With r2SCAN+U, we obtain for ScV2O6 (Cm, monoclinic) a ΔH_f of -2.81 eV per atom.
Calculations on Rb3AlO3 (C2/m) with r2SCAN yield a ΔH_f of -2.12 eV per atom.